First-principles data

Zn3Ba3N4 (C2/m, No. 12) was studied in DFT-r2SCAN, where its formation energy per atom equals -0.40 eV per atom.

Within r2SCAN+rVV10, Rh5As2 (Cmcm, No. 63) is found to have a cell volume per atom of 15.0 Å3/atom.

Within DFT-r2SCAN, IrHfPtO6 (Pmn21, No. 31) (remark: the magnetic order is undecided) is found to have a maximum local magnetic moment of 0.27 μ_B, a magnetisation μ0M of 0.02 T, an abs((N_↑ − N_↓)/(N_↑ + N_↓)) at EF of 5 % and a magnetic energy difference ΔE = E_other − EFM (lowest-energy other order) of 0.0 meV per magnetic atom.

Ni6Zn2Li8O15 (I4/mmm, No. 139) was studied in DFT-r2SCAN, where its K0 equals 149 GPa.

Within r2SCANh, Ta2HfSrO6 (Pmmm, No. 47) is found to have a magnetic moment of 0.00 μB/atom.

Ag2Se (P-3m1) was studied in r2SCAN+D4, where its formation energy per atom equals -0.07 eV per atom. In the lab, Ag2Se (α, P212121) shows a formation enthalpy of -38.7 kJ/mol, or -0.134 eV/atom (298 K, from 1045-1166 K vapour pressures, torsion Knudsen).

RuMn3BaF11 (P63, No. 173) was studied in DFT-HSE06, where its theoretical minimum direct band gap equals 2.68 eV.

Within DFT-r2SCAN, L10 GaMn (P4/mmm, No. 123) is found to have a maximum local magnetic moment of 3.45 μ_B, a magnetisation μ0M of 0.00 T, an abs((N_↑ − N_↓)/(N_↑ + N_↓)) at EF of 0.00 % and a magnetic energy difference ΔE = E_other − EFM (lowest-energy other order) of -75 meV per magnetic atom. When GaMn (L1_0, P4/mmm) is measured, the saturation magnetisation is 0.78 T.

Within DFT-r2SCAN, SbAsS3 (P-1, No. 2) is found to have a formation energy per atom of -0.21 eV per atom.

ScS2 (Immm, No. 71) was studied in r2SCAN+rVV10, where its magnetic moment equals 0.00 μB/atom.

Ti7Ge (C2/m) was studied in DFT-r2SCAN, where its volumetric mass density equals 5.02 g/cm^3, its decomposition energy ΔEd (compound minus competing phases) equals 84 meV/atom, its cohesive energy equals 4.75 eV per atom and its DOS(EF) equals 0.91 per eV per atom.

Within DFT-r2SCAN, PtPdFe (C2/m, No. 12) is found to have a cell volume per atom of 14.4 Å3/atom.

Within r2SCAN+rVV10, InGaBiSb (R3m) is found to have a cell volume per atom of 33.0 Å3/atom.

Within r2SCAN+U, Cr5VO10 (P-1) is found to have a magnetic moment of 0.00 μB/atom.

ZnSbCl7 (C2/m, No. 12) was studied in r2SCAN+rVV10, where its cell volume per atom equals 28.1 Å3/atom.

Within r2SCAN+rVV10, CuPdVP2 (C2/m, No. 12) is found to have a cell volume per atom of 14.0 Å3/atom.